Relaxed structures from a DFT study of P at the coincidence interface of Cu(111) with Ta-terminated rock-salt TaN(111)

They can include metastable forms and reference structures, such as a clean host or a free molecule. Learned potentials proposed many of the starting structures, and made any amorphous part.

A periodic cell (Cu90N27PTa36), relaxed in r2SCAN with the first 31 atoms held:
154
Lattice="8.849 2.1896 0 -6.3207 6.5687 0 -0.1344 -0.0832 24.7872" pbc="T T T"
N 7.215 2.768 20.003
N 2.068 4.055 20.027
N 5.17 4.877 20.002
N -0.067 6.263 20.035
N 3.069 7.155 19.972
N 1.239 1.227 20.11
N 4.241 1.917 20.127
N -2.952 5.534 20.111
N -0.879 3.367 20.163
Ta 1.726 5.855 21.244
Ta 2.958 0.715 21.276
Ta 5.993 1.456 21.348
Ta 3.802 3.659 21.331
Ta 0.859 2.966 21.392
Ta -4.254 4.325 21.374
Ta -1.238 5.134 21.383
Ta -6.3 6.526 21.372
Ta -2.135 2.138 21.494
Cu 2.815 2.217 23.488
Cu 1.881 4.418 23.471
Cu -4.516 6.466 23.514
Cu 0.386 6.465 23.469
Cu 2.893 6.743 23.49
Cu -1.986 6.762 23.5
Cu 0.352 1.827 23.629
Cu 7.64 2.165 23.6
Cu 5.226 2.514 23.591
Cu -0.539 4.129 23.614
Cu -2.955 4.54 23.603
Cu 4.375 4.782 23.573
Cu -2.065 2.259 23.967
Cu 3.163 3.779 0.805
Cu -0.684 5.909 0.814
Cu 1.847 5.95 0.797
Cu 3.071 8.176 0.819
Cu 1.873 1.54 0.889
Cu 4.343 1.58 0.88
Cu 0.67 3.689 0.902
Cu -3.183 5.988 0.89
Cu 4.399 6.055 0.88
Cu 0.484 8.107 0.89
Cu -0.679 1.524 1.034
Cu -1.901 3.804 1.038
Cu 5.599 3.787 1.016
Cu -4.48 5.242 2.948
Cu 0.583 5.213 2.901
Cu 3.11 5.217 2.889
Cu 1.841 7.401 2.899
Cu 0.607 0.825 2.993
Cu 3.112 0.837 2.996
Cu -0.654 3.026 3.011
Cu 1.878 3.015 2.959
Cu 4.356 3.011 2.985
Cu 6.888 3.002 3.004
Cu -1.948 5.245 2.999
Cu 5.626 5.237 3.005
Cu -0.703 7.385 2.955
Cu -1.947 2.284 5.025
Cu 0.602 2.283 5.042
Cu 5.623 2.269 5.04
Cu 8.169 2.267 5.018
Cu -3.223 4.497 5.037
Cu -0.674 4.493 5.025
Cu 1.847 4.484 4.981
Cu 4.352 4.478 5.012
Cu 0.581 6.658 4.99
Cu 3.103 6.665 4.979
Cu 3.109 2.281 5.08
Cu -4.475 6.667 5.077
Cu -1.953 6.672 5.079
Cu 5.604 3.742 7.043
Cu -1.941 3.751 7.037
Cu -0.671 1.523 7.05
Cu 0.603 3.755 7.06
Cu 3.075 3.751 7.103
Cu 1.845 5.927 7.064
Cu 4.342 5.939 7.061
Cu -0.667 5.952 7.115
Cu 0.573 8.084 7.066
Cu 3.104 8.087 7.112
Cu 1.842 1.545 7.172
Cu 4.369 1.55 7.178
Cu -3.221 5.932 7.157
Cu -0.633 2.987 9.017
Cu 6.852 2.961 9.007
Cu 5.628 5.248 9.025
Cu -1.864 5.19 9.116
Cu 0.554 0.705 9.187
Cu 4.291 3.1 9.164
Cu 0.622 5.175 9.174
Cu 3.091 5.234 9.174
Cu 1.793 7.345 9.18
Cu 3.105 0.802 9.265
Cu 1.797 2.981 9.257
Cu -4.457 5.147 9.253
Cu -0.711 7.427 9.301
Cu -1.935 2.254 10.833
Cu 0.451 1.842 11.301
Cu 7.718 2.148 11.255
Cu 5.344 2.619 11.278
Cu -0.32 4.092 11.264
Cu -2.716 4.564 11.273
Cu 4.507 4.921 11.286
Cu 2.909 2.283 11.37
Cu 2.053 4.51 11.361
Cu -4.357 6.478 11.356
Cu 0.425 6.471 11.365
Cu 2.971 6.822 11.372
P -1.87 6.893 11.49
Ta -1.932 2.365 13.299
Ta 0.22 0.165 13.454
Ta 6.005 1.541 13.513
Ta 1.023 3.061 13.525
Ta 3.905 3.706 13.514
Ta -4.076 4.546 13.491
Ta -1.157 5.27 13.492
Ta 3.09 0.854 13.593
Ta 1.798 5.954 13.626
N 5.696 3.352 14.65
N -0.342 1.827 14.75
N 3.622 5.475 14.709
N 1.437 7.786 14.703
N -2.391 3.959 14.763
N 0.428 4.652 14.91
N -4.532 6.171 14.873
N 2.621 2.504 14.952
N -1.593 6.881 14.957
Ta 2.275 4.352 16.04
Ta 4.469 2.171 16.139
Ta 7.23 2.785 16.128
Ta 5.2 4.909 16.136
Ta 0.251 6.485 16.064
Ta 2.969 7.064 16.135
Ta 1.225 1.226 16.2
Ta -0.87 3.37 16.205
Ta -2.925 5.549 16.211
N 3.097 0.861 17.184
N 1.018 3.06 17.275
N -1.099 5.26 17.279
N 3.769 3.76 17.472
N -0.306 7.988 17.494
N -4.249 4.355 17.564
N 1.717 5.845 17.566
N -6.328 6.52 17.571
N -2.115 2.149 17.653
Ta -0.278 1.825 18.703
Ta 2.542 2.347 18.7
Ta 5.408 3.09 18.727
Ta -2.387 4.002 18.697
Ta 0.347 4.527 18.718
Ta -4.462 6.226 18.668
Ta -1.764 6.799 18.706
Ta 3.378 5.333 18.883
Ta 1.256 7.529 18.894

A periodic cell (Cu90N27PTa36), relaxed in r2SCAN with the first 31 atoms held:
154
Lattice="8.849 2.1896 0 -6.3207 6.5687 0 -0.1344 -0.0832 24.7872" pbc="T T T"
N 7.215 2.768 20.003
N 2.068 4.055 20.027
N 5.17 4.877 20.002
N -0.067 6.263 20.035
N 3.069 7.155 19.972
N 1.239 1.227 20.11
N 4.241 1.917 20.127
N -2.952 5.534 20.111
N -0.879 3.367 20.163
Ta 1.726 5.855 21.244
Ta 2.958 0.715 21.276
Ta 5.993 1.456 21.348
Ta 3.802 3.659 21.331
Ta 0.859 2.966 21.392
Ta -4.254 4.325 21.374
Ta -1.238 5.134 21.383
Ta -6.3 6.526 21.372
Ta -2.135 2.138 21.494
Cu 2.815 2.217 23.488
Cu 1.881 4.418 23.471
Cu -4.516 6.466 23.514
Cu 0.386 6.465 23.469
Cu 2.893 6.743 23.49
Cu -1.986 6.762 23.5
Cu 0.352 1.827 23.629
Cu 7.64 2.165 23.6
Cu 5.226 2.514 23.591
Cu -0.539 4.129 23.614
Cu -2.955 4.54 23.603
Cu 4.375 4.782 23.573
Cu -2.065 2.259 23.967
Cu 3.174 3.782 0.803
Cu -0.673 5.911 0.814
Cu -5.769 5.988 0.818
Cu 1.859 5.952 0.795
Cu 1.883 1.543 0.885
Cu 4.354 1.583 0.883
Cu 0.681 3.692 0.899
Cu -3.173 5.992 0.887
Cu 4.411 6.058 0.876
Cu 0.496 8.109 0.894
Cu -0.669 1.527 1.034
Cu -1.891 3.808 1.036
Cu 5.611 3.787 1.016
Cu -4.463 5.244 2.947
Cu 0.604 5.217 2.898
Cu 3.13 5.222 2.889
Cu 1.86 7.405 2.901
Cu 0.624 0.828 2.988
Cu 3.128 0.839 2.989
Cu -0.638 3.032 3.006
Cu 1.896 3.021 2.954
Cu 4.376 3.016 2.984
Cu 6.907 3.006 3.009
Cu -1.931 5.25 2.996
Cu 5.644 5.241 2.999
Cu -0.684 7.387 2.954
Cu -1.925 2.294 5.024
Cu 0.622 2.289 5.033
Cu 5.651 2.268 5.042
Cu 8.196 2.272 5.021
Cu -3.197 4.499 5.036
Cu -0.648 4.5 5.017
Cu 1.874 4.488 4.982
Cu 4.38 4.482 5.011
Cu 0.607 6.663 4.991
Cu 3.125 6.67 4.982
Cu 3.137 2.282 5.061
Cu -4.452 6.669 5.073
Cu -1.93 6.676 5.072
Cu -0.651 1.538 7.043
Cu 5.638 3.736 7.041
Cu -1.908 3.77 7.046
Cu 1.874 1.559 7.147
Cu 3.112 3.737 7.079
Cu 0.63 3.764 7.051
Cu -5.713 5.908 7.118
Cu 1.869 5.937 7.073
Cu 4.375 5.945 7.051
Cu -0.648 5.955 7.104
Cu 0.617 8.087 7.077
Cu 4.399 1.549 7.176
Cu -3.187 5.94 7.152
Cu -0.607 3 9.015
Cu 6.895 2.972 9.018
Cu 5.659 5.234 9.006
Cu 0.594 0.756 9.149
Cu 3.13 5.188 9.107
Cu 1.819 3.015 9.246
Cu 4.322 3.066 9.173
Cu -4.399 5.144 9.219
Cu -1.838 5.24 9.173
Cu 0.623 5.2 9.157
Cu 1.893 7.343 9.227
Cu 3.119 0.818 9.267
Cu -0.632 7.441 9.27
Cu -1.92 2.298 10.835
Cu 0.458 1.893 11.284
Cu 7.709 2.197 11.259
Cu 5.34 2.674 11.31
Cu -0.301 4.174 11.26
Cu 2.092 4.537 11.34
Cu -2.67 4.564 11.306
Cu 4.498 5.008 11.261
Cu -4.393 6.448 11.343
Cu 2.91 2.288 11.364
Cu 0.484 6.498 11.373
Cu -1.876 6.871 11.377
P 2.893 6.912 11.534
Ta -1.966 2.363 13.303
Ta 0.199 0.166 13.471
Ta 5.961 1.525 13.527
Ta 1.02 3.074 13.518
Ta 3.898 3.687 13.508
Ta -4.109 4.544 13.455
Ta -1.147 5.27 13.51
Ta 3.078 0.861 13.573
Ta 1.809 5.935 13.651
N -0.345 1.834 14.737
N 5.689 3.351 14.658
N -2.414 3.974 14.743
N 1.428 7.793 14.7
N 3.632 5.48 14.753
N 2.615 2.507 14.947
N 0.415 4.644 14.915
N -4.528 6.168 14.864
N -1.615 6.883 14.947
Ta 2.253 4.359 16.033
Ta 0.233 6.49 16.048
Ta 4.464 2.165 16.132
Ta 7.244 2.802 16.143
Ta 5.236 4.924 16.148
Ta 1.219 1.219 16.197
Ta -0.878 3.367 16.195
Ta -2.93 5.554 16.21
Ta 2.97 7.093 16.152
N 3.092 0.868 17.181
N 1.007 3.054 17.273
N -1.101 5.258 17.269
N 3.767 3.771 17.445
N -0.304 7.986 17.491
N -0.015 -0.038 17.592
N -4.248 4.35 17.564
N 1.708 5.853 17.558
N -2.111 2.15 17.674
Ta -0.277 1.828 18.71
Ta 2.548 2.352 18.7
Ta 5.393 3.091 18.717
Ta -2.386 4.005 18.703
Ta 0.342 4.532 18.716
Ta -4.464 6.225 18.664
Ta -1.764 6.799 18.701
Ta 3.378 5.327 18.877
Ta 1.256 7.528 18.898

A periodic cell (Cu91N27PTa36), relaxed in r2SCAN with the first 31 atoms held:
155
Lattice="8.849 2.1896 0 -6.3207 6.5687 0 -0.1344 -0.0832 24.7872" pbc="T T T"
N 7.215 2.768 20.003
N 2.068 4.055 20.027
N 5.17 4.877 20.002
N -0.067 6.263 20.035
N 3.069 7.155 19.972
N 1.239 1.227 20.11
N 4.241 1.917 20.127
N -2.952 5.534 20.111
N -0.879 3.367 20.163
Ta 1.726 5.855 21.244
Ta 2.958 0.715 21.276
Ta 5.993 1.456 21.348
Ta 3.802 3.659 21.331
Ta 0.859 2.966 21.392
Ta -4.254 4.325 21.374
Ta -1.238 5.134 21.383
Ta -6.3 6.526 21.372
Ta -2.135 2.138 21.494
Cu 2.815 2.217 23.488
Cu 1.881 4.418 23.471
Cu -4.516 6.466 23.514
Cu 0.386 6.465 23.469
Cu 2.893 6.743 23.49
Cu -1.986 6.762 23.5
Cu 0.352 1.827 23.629
Cu 7.64 2.165 23.6
Cu 5.226 2.514 23.591
Cu -0.539 4.129 23.614
Cu -2.955 4.54 23.603
Cu 4.375 4.782 23.573
Cu -2.065 2.259 23.967
Cu 3.123 3.81 0.8
Cu -0.71 5.932 0.796
Cu 1.815 5.983 0.779
Cu 4.363 6.093 0.848
Cu 3.039 8.216 0.79
Cu 1.844 1.577 0.881
Cu 4.306 1.611 0.859
Cu 0.64 3.72 0.904
Cu -3.207 6.022 0.866
Cu 0.439 8.142 0.857
Cu -0.706 1.557 1.023
Cu -1.933 3.831 1.017
Cu 5.548 3.825 0.98
Cu 1.783 7.466 2.845
Cu 6.812 3.067 2.942
Cu -4.533 5.303 2.89
Cu 0.54 5.265 2.882
Cu 3.051 5.274 2.856
Cu -0.749 7.437 2.913
Cu 0.56 0.886 2.962
Cu 3.068 0.895 2.966
Cu -0.707 3.077 2.989
Cu 1.825 3.07 2.961
Cu 4.292 3.062 2.951
Cu -1.991 5.3 2.955
Cu 5.56 5.292 2.953
Cu 8.057 2.371 4.915
Cu 0.522 6.729 4.944
Cu 3.022 6.751 4.893
Cu 5.54 2.336 4.977
Cu -2.039 2.364 4.968
Cu 0.524 2.351 5.03
Cu 4.265 4.543 4.954
Cu -3.288 4.574 4.953
Cu -0.735 4.56 4.981
Cu 1.782 4.554 4.978
Cu -4.535 6.752 5.003
Cu -2.002 6.752 5.021
Cu 3.034 2.355 5.08
Cu 4.252 6.026 6.921
Cu 2.919 8.259 6.894
Cu -0.809 1.638 7.005
Cu -2.032 3.842 6.971
Cu 0.527 3.839 7.034
Cu 5.493 3.798 6.958
Cu -3.271 6.038 7.026
Cu -0.741 6.02 7.048
Cu 1.79 6.04 7.031
Cu 0.46 8.162 6.994
Cu 2.992 3.841 7.134
Cu 1.742 1.628 7.177
Cu 4.277 1.635 7.159
Cu -4.775 5.412 8.766
Cu 6.699 3.003 8.941
Cu 5.493 5.275 8.876
Cu -0.744 3.106 8.974
Cu -1.968 5.277 9.062
Cu 0.568 5.321 9.068
Cu 0.364 0.896 9.163
Cu 4.189 3.134 9.197
Cu 3.042 5.374 9.204
Cu -0.805 7.455 9.227
Cu 1.678 7.479 9.161
Cu 2.988 0.862 9.263
Cu 1.694 3.103 9.299
Cu -3.757 4.756 10.589
Cu -2.068 2.219 10.755
Cu -0.178 4.382 11.129
Cu 0.327 2.08 11.307
Cu 7.74 2.288 11.27
Cu 5.311 2.44 11.276
Cu 4.428 4.74 11.261
Cu 2.901 2.313 11.396
Cu 2.085 4.548 11.416
Cu -2.005 6.647 11.35
Cu 0.436 6.667 11.371
Cu -4.602 6.759 11.358
Cu 2.865 6.88 11.41
P -2.189 4.135 11.799
Ta -1.891 2.266 13.376
Ta -4.018 4.56 13.376
Ta 0.215 0.153 13.497
Ta 3.126 0.855 13.595
Ta 6.023 1.496 13.551
Ta 1.067 3.054 13.563
Ta 3.943 3.704 13.572
Ta -1.066 5.25 13.638
Ta 1.828 5.937 13.671
N 5.724 3.32 14.701
N 3.674 5.529 14.69
N 1.477 7.777 14.744
N -0.293 1.821 14.808
N -2.393 3.95 14.829
N -4.474 6.153 14.833
N 2.631 2.468 14.964
N 0.485 4.593 14.986
N -1.595 6.893 14.991
Ta 2.337 4.32 16.042
Ta 0.244 6.466 16.025
Ta 1.254 1.183 16.216
Ta 4.467 2.175 16.176
Ta 7.271 2.783 16.172
Ta 5.173 4.903 16.158
Ta -2.944 5.555 16.247
Ta 3.061 7.098 16.155
Ta -0.837 3.352 16.259
N 3.117 0.87 17.212
N 1.055 3.04 17.283
N -1.091 5.258 17.279
N 3.759 3.753 17.52
N 1.734 5.854 17.529
N -0.283 7.963 17.479
N -4.224 4.326 17.611
N -6.333 6.517 17.611
N -2.125 2.154 17.657
Ta -0.282 1.825 18.71
Ta 2.543 2.336 18.726
Ta 5.42 3.079 18.717
Ta -2.366 4.001 18.716
Ta 0.355 4.528 18.713
Ta -4.468 6.215 18.674
Ta -1.746 6.788 18.711
Ta 3.377 5.331 18.907
Ta 1.255 7.527 18.904

A slab (Cu91N27PTa36), relaxed in r2SCAN with the first 31 atoms held:
155
Lattice="8.849 2.1896 0 -6.3207 6.5687 0 0 0 35.55" pbc="T T F"
N 3.069 7.155 13.028
N 7.215 2.768 13.059
N 2.068 4.055 13.083
N 5.17 4.877 13.058
N -0.067 6.263 13.091
N 1.239 1.227 13.166
N 4.241 1.917 13.184
N -0.879 3.367 13.219
N -2.952 5.534 13.167
Ta 1.726 5.855 14.301
Ta -3.363 7.284 14.332
Ta 0.859 2.966 14.448
Ta 3.802 3.659 14.387
Ta -1.238 5.134 14.439
Ta 4.595 6.515 14.43
Ta -0.328 8.025 14.405
Ta 2.549 8.716 14.428
Ta 6.714 4.328 14.551
Cu 2.815 2.217 16.544
Cu 1.881 4.418 16.527
Cu 0.386 6.465 16.525
Cu 2.893 6.743 16.546
Cu 5.226 2.514 16.648
Cu 4.375 4.782 16.629
Cu -4.516 6.466 16.57
Cu -1.986 6.762 16.557
Cu 0.352 1.827 16.685
Cu 7.64 2.165 16.657
Cu -0.539 4.129 16.67
Cu -2.955 4.54 16.66
Cu -2.065 2.259 17.023
P 7.272 2.761 4.706
Ta 0.247 0.19 6.421
Ta -1.888 2.417 6.402
Ta 6.057 1.595 6.465
Ta -3.991 4.586 6.533
Ta 3.149 0.898 6.627
Ta -1.078 5.281 6.625
Ta 1.039 3.09 6.656
Ta 3.942 3.807 6.77
Ta 1.864 5.977 6.802
N 5.806 3.354 7.673
N 1.464 7.86 7.698
N -0.296 1.816 7.831
N -2.384 4.035 7.876
N 3.707 5.613 7.886
N -4.46 6.201 7.874
N 2.56 2.415 8.01
N 0.4 4.612 8.02
N -1.628 6.848 8.018
Ta 2.29 4.303 9.011
Ta 4.447 2.181 9.086
Ta 0.256 6.507 9.054
Ta 7.262 2.776 9.183
Ta 5.241 4.888 9.201
Ta 3.003 7.18 9.185
Ta 1.263 1.187 9.269
Ta -0.859 3.383 9.292
Ta -2.927 5.597 9.3
N 3.142 0.901 10.272
N 1.038 3.059 10.33
N -1.078 5.284 10.34
N 3.795 3.735 10.512
N 1.757 5.847 10.542
N -0.351 8.011 10.504
N 4.605 6.512 10.61
N 6.74 4.325 10.716
N 2.5 8.738 10.688
Ta -2.37 3.997 11.748
Ta -4.477 6.211 11.714
Ta -0.277 1.84 11.764
Ta 2.545 2.353 11.766
Ta 5.443 3.084 11.829
Ta 0.365 4.541 11.774
Ta -1.754 6.793 11.78
Ta 3.383 5.33 11.931
Ta 1.234 7.539 11.911
Cu 1.717 5.875 18.647
Cu 1.74 1.468 18.729
Cu 4.214 1.506 18.72
Cu 3.03 3.706 18.652
Cu -0.814 5.834 18.662
Cu -3.315 5.911 18.729
Cu 4.267 5.974 18.725
Cu 0.358 8.033 18.739
Cu 2.94 8.1 18.666
Cu 0.534 3.619 18.751
Cu -0.81 1.452 18.88
Cu -2.035 3.728 18.881
Cu 5.469 3.709 18.862
Cu 2.981 5.146 20.748
Cu 0.477 0.756 20.834
Cu 2.984 0.767 20.818
Cu 1.741 2.949 20.801
Cu 4.226 2.945 20.827
Cu 0.455 5.146 20.759
Cu -4.607 5.164 20.791
Cu -2.075 5.173 20.839
Cu -0.827 7.32 20.797
Cu 1.717 7.333 20.755
Cu 6.763 2.937 20.858
Cu -0.79 2.958 20.861
Cu 5.499 5.162 20.854
Cu 1.713 4.412 22.845
Cu 0.454 6.6 22.846
Cu 2.979 6.595 22.84
Cu -2.077 2.219 22.899
Cu 0.459 2.217 22.89
Cu 2.975 2.216 22.89
Cu 5.5 2.215 22.887
Cu 8.043 2.21 22.875
Cu -3.343 4.417 22.887
Cu -0.808 4.42 22.882
Cu 4.233 4.409 22.874
Cu -4.599 6.594 22.888
Cu -2.077 6.607 22.893
Cu -0.814 1.486 24.946
Cu -2.078 3.683 24.946
Cu 0.45 3.682 24.935
Cu 2.97 3.682 24.936
Cu 5.5 3.681 24.944
Cu -0.811 5.875 24.937
Cu 1.713 5.87 24.918
Cu 4.239 5.871 24.933
Cu 0.448 8.058 24.934
Cu 2.978 8.052 24.935
Cu 1.713 1.487 24.951
Cu 4.239 1.493 24.954
Cu -3.341 5.871 24.952
Cu 0.446 0.749 27
Cu 2.974 0.753 27.008
Cu -0.817 2.942 26.996
Cu 1.708 2.943 26.998
Cu 4.234 2.946 27.001
Cu 6.764 2.943 26.996
Cu -4.611 5.131 26.999
Cu -2.078 5.135 27.001
Cu 0.448 5.134 26.99
Cu 2.972 5.134 26.99
Cu 5.501 5.135 26.997
Cu -0.817 7.324 26.999
Cu 1.709 7.321 26.99
Cu -2.083 2.212 29.037
Cu 0.445 2.21 29.039
Cu 2.972 2.211 29.044
Cu 5.501 2.213 29.039
Cu 8.029 2.21 29.037
Cu -3.346 4.401 29.04
Cu -0.816 4.401 29.038
Cu 1.709 4.401 29.036
Cu 4.237 4.402 29.038
Cu -4.611 6.589 29.044
Cu -2.081 6.591 29.044
Cu 0.447 6.59 29.036
Cu 2.973 6.59 29.036

A slab (Cu91N27PTa36), relaxed in r2SCAN with the first 31 atoms held:
155
Lattice="8.849 2.1896 0 -6.3207 6.5687 0 0 0 35.55" pbc="T T F"
N 3.069 7.155 13.028
N 7.215 2.768 13.059
N 2.068 4.055 13.083
N 5.17 4.877 13.058
N -0.067 6.263 13.091
N 1.239 1.227 13.166
N 4.241 1.917 13.184
N -0.879 3.367 13.219
N -2.952 5.534 13.167
Ta 1.726 5.855 14.301
Ta -3.363 7.284 14.332
Ta 0.859 2.966 14.448
Ta 3.802 3.659 14.387
Ta -1.238 5.134 14.439
Ta 4.595 6.515 14.43
Ta -0.328 8.025 14.405
Ta 2.549 8.716 14.428
Ta 6.714 4.328 14.551
Cu 2.815 2.217 16.544
Cu 1.881 4.418 16.527
Cu 0.386 6.465 16.525
Cu 2.893 6.743 16.546
Cu 5.226 2.514 16.648
Cu 4.375 4.782 16.629
Cu -4.516 6.466 16.57
Cu -1.986 6.762 16.557
Cu 0.352 1.827 16.685
Cu 7.64 2.165 16.657
Cu -0.539 4.129 16.67
Cu -2.955 4.54 16.66
Cu -2.065 2.259 17.023
P -0.36 1.753 4.77
Ta 0.172 0.08 6.549
Ta -2.019 2.311 6.451
Ta 3.058 0.823 6.629
Ta 5.901 1.481 6.613
Ta 0.972 2.991 6.563
Ta 3.854 3.699 6.621
Ta -4.129 4.51 6.617
Ta -1.201 5.234 6.615
Ta 1.78 5.936 6.797
N -0.366 1.799 7.843
N 5.607 3.287 7.788
N 1.323 7.869 7.836
N -2.438 3.956 7.886
N 0.309 4.523 7.949
N 3.689 5.396 7.9
N 2.616 2.451 7.982
N -4.517 6.182 7.964
N -1.666 6.889 7.972
Ta 2.175 4.292 8.968
Ta 0.166 6.409 8.99
Ta 2.962 7.083 9.063
Ta 1.205 1.249 9.28
Ta 4.433 2.138 9.256
Ta 7.203 2.839 9.253
Ta -0.895 3.35 9.299
Ta 5.256 4.879 9.271
Ta -2.902 5.563 9.312
N 3.055 0.852 10.264
N 1.014 3.071 10.354
N -1.081 5.258 10.36
N 3.716 3.779 10.458
N 1.73 5.869 10.486
N 4.568 6.565 10.546
N -0.286 7.938 10.501
N 2.531 8.679 10.576
N 6.737 4.341 10.809
Ta -4.468 6.215 11.736
Ta -0.271 1.81 11.763
Ta 2.561 2.363 11.762
Ta 5.382 3.077 11.752
Ta -2.402 4.011 11.761
Ta 0.367 4.545 11.773
Ta -1.758 6.811 11.767
Ta 3.394 5.317 11.908
Ta 1.249 7.54 11.936
Cu 1.718 5.875 18.646
Cu 1.742 1.47 18.728
Cu 4.215 1.507 18.72
Cu 3.032 3.707 18.652
Cu -0.813 5.835 18.662
Cu -3.314 5.913 18.729
Cu 4.269 5.976 18.725
Cu 0.359 8.034 18.739
Cu 2.942 8.1 18.665
Cu 0.536 3.62 18.751
Cu -0.809 1.452 18.879
Cu -2.033 3.729 18.881
Cu 5.471 3.71 18.862
Cu 2.983 5.148 20.748
Cu 0.479 0.758 20.833
Cu 2.986 0.769 20.819
Cu 4.228 2.947 20.828
Cu 1.743 2.951 20.801
Cu 0.457 5.147 20.759
Cu -4.605 5.166 20.79
Cu -2.073 5.174 20.838
Cu -0.825 7.322 20.797
Cu 1.719 7.334 20.755
Cu 6.765 2.939 20.858
Cu -0.788 2.959 20.861
Cu 5.501 5.164 20.854
Cu 1.716 4.415 22.845
Cu 0.456 6.603 22.846
Cu 2.981 6.597 22.84
Cu -2.075 2.222 22.899
Cu 0.462 2.219 22.889
Cu 2.978 2.219 22.89
Cu 5.503 2.217 22.886
Cu 8.045 2.212 22.875
Cu -3.341 4.419 22.886
Cu -0.806 4.422 22.881
Cu 4.235 4.411 22.874
Cu -4.597 6.596 22.887
Cu -2.075 6.609 22.893
Cu -0.811 1.489 24.945
Cu -2.076 3.686 24.946
Cu 0.453 3.684 24.934
Cu 2.973 3.685 24.936
Cu 5.503 3.684 24.944
Cu -0.808 5.877 24.937
Cu 1.715 5.873 24.917
Cu 4.241 5.873 24.933
Cu 0.451 8.061 24.934
Cu 2.981 8.055 24.934
Cu 1.715 1.49 24.951
Cu 4.242 1.496 24.953
Cu -3.338 5.873 24.952
Cu 0.449 0.752 27
Cu 2.977 0.756 27.007
Cu -0.814 2.946 26.995
Cu 1.711 2.946 26.998
Cu 4.237 2.949 27
Cu 6.767 2.946 26.996
Cu -4.608 5.134 26.998
Cu -2.076 5.138 27.001
Cu 0.451 5.137 26.99
Cu 2.974 5.137 26.99
Cu 5.504 5.138 26.996
Cu -0.814 7.327 26.999
Cu 1.712 7.324 26.99
Cu -2.08 2.215 29.037
Cu 0.448 2.213 29.039
Cu 2.975 2.214 29.044
Cu 5.504 2.216 29.039
Cu 8.032 2.213 29.037
Cu -3.343 4.404 29.039
Cu -0.814 4.404 29.038
Cu 1.712 4.404 29.036
Cu 4.24 4.405 29.038
Cu -4.608 6.592 29.044
Cu -2.078 6.594 29.044
Cu 0.45 6.593 29.036
Cu 2.976 6.592 29.035
